DFT results

ScNbB3 in Cmcm by r²SCAN → average Sc Bader charge 1.58 e, average Nb Bader charge 1.09 e, average B Bader charge -0.89 e